According to DFT (PBEsol), Ca3MgGe2 (space group No. 224) has a bulk modulus of 39 GPa.
At the DFT (PBEsol) level, HfNbN (space group No. 156) shows a bulk modulus of 226 GPa.
According to PET-OMAD-S (machine-learned potential), AgMo3 (space group No. 221) has a bulk modulus of 231 GPa.
According to PET-OMAD-S (machine-learned potential), C (space group Fd-3m) (at 9 GPa) has a bulk modulus of 460 GPa. In the lab, C (diamond, Fd-3m) at ambient pressure shows a bulk modulus of 440 GPa.
At the DFT (PBEsol) level, Heusler ZrCu2Al shows a bulk modulus of 141 GPa.
At the DFT (PBEsol) level, molybdenum (space group No. 229) shows a bulk modulus of 280 GPa. Measurements on it find a bulk modulus of 261 GPa (293 K).
According to DFT (PBEsol), Cs2LiBiCl6 (space group No. 225) has a bulk modulus of 22 GPa.
According to DFT-LDA, zincblende zinc selenide has a bulk modulus of 72 GPa. Experimentally, it has a bulk modulus of 62.5 GPa.
At the DFT (PBEsol) level, wurtzite cadmium selenide (space group No. 186) shows a bulk modulus of 52 GPa. Experiment gives CdSe (P63mc) a bulk modulus of 53 GPa.
According to DFT (PBEsol), TaWMoRh (space group No. 216) has a bulk modulus of 274 GPa.
According to DFT (PBEsol), CsCl-type LiAg (space group No. 221) has a bulk modulus of 50 GPa.
At the PBE+D3(BJ) level, K4IF3 (space group No. 221) shows a bulk modulus of 22 GPa.
At the DFT (PBEsol) level, AuAg (space group No. 123) shows a bulk modulus of 148 GPa.
According to PET-OMAD-S (machine-learned potential), ordered Cd0.25Hg0.75S (space group No. 215) has a bulk modulus of 59 GPa.
According to DFT (PBEsol), CuAu-ordered GaP0.5As0.5 (+1.5% biaxial strain in the (001) plane) has a bulk modulus of 72 GPa.
At the DFT (PBEsol) level, B1 potassium fluoride shows a bulk modulus of 34 GPa. Experimentally, KF (Fm-3m) has a bulk modulus of 30.89 GPa (rock salt, 300 K, isothermal, from single-crystal constants, ultrasonic pulse).